First-principles data

* AlF3 (Cmcm): r2SCAN electron effective mass 0.59 mₑ
* tetragonal In$_2$TeO$_6$ (P4$_2$/mnm): r2SCAN electron effective mass 0.23 mₑ
* cubic AlIrRuTi (F$\bar{4}$3m): r2SCAN electron effective mass 0.54 mₑ
* Li5PaSe5 (C2/m): r2SCAN electron effective mass 11.00 mₑ
* monoclinic MnSn$_3$P$_4$O$_{16}$ (Pm): r2SCAN+U electron effective mass 0.93 mₑ
* triclinic C$_{15}$H$_{13}$ClN$_2$O$_2$S (P$\bar{1}$): r2SCAN+rVV10 electron effective mass 7.10 mₑ
* monoclinic Ta$_2$OCl$_8$ (C2/m): r2SCAN+rVV10 electron effective mass 4.10 mₑ
* monoclinic NaAgC$_2$N$_2$ (C2/c): r2SCAN electron effective mass 0.66 mₑ
* trigonal Bi$_2$CaO$_6$ (P$\bar{3}$1m): r2SCAN electron effective mass 0.40 mₑ
* orthorhombic Rb$_4$OF$_2$ (Pbam): r2SCAN+rVV10 electron effective mass 0.46 mₑ
* monoclinic MnBaP$_2$O$_7$ (P2$_1$/c): r2SCAN+U electron effective mass 0.63 mₑ
* lawsonite (CaAl$_2$Si$_2$O$_7$(OH)$_2$·H$_2$O) (Pnma): r2SCAN electron effective mass 0.47 mₑ
* triclinic Ag$_3$Br$_5$ (P$\bar{1}$): r2SCAN+rVV10 electron effective mass 0.34 mₑ
* orthorhombic GaMgNa$_2$F$_7$ (Imma): r2SCAN electron effective mass 0.58 mₑ
* LiErW2O8 (P2/c): r2SCAN electron effective mass 5.10 mₑ
* BaCa2MgSi2O8 (P-3m1): r2SCAN electron effective mass 0.46 mₑ
* cubic Ba$_2$BN$_2$Cl (I4$_1$32): r2SCAN electron effective mass 0.62 mₑ
* monoclinic ordered TlI$_{0.4}$Br$_{0.6}$ (C2/m): r2SCAN+rVV10 electron effective mass 0.30 mₑ
* Li2CdPuCl8 (P2/m): r2SCAN+rVV10 electron effective mass 6.10 mₑ
* tetragonal Sr$_2$Cs$_3$Br$_7$ (I4/mmm): r2SCAN+rVV10 electron effective mass 0.39 mₑ
* SnP2O6 (P21/c): r2SCAN+rVV10 electron effective mass 1.70 mₑ
* hambergite (Be$_2$BO$_4$H): r2SCAN electron effective mass 0.56 mₑ
* trigonal La$_2$PbBr$_2$ (P$\bar{3}$m1): r2SCAN+rVV10 electron effective mass 0.39 mₑ
* orthorhombic LaBaON (Pmc2$_1$): r2SCAN electron effective mass 0.44 mₑ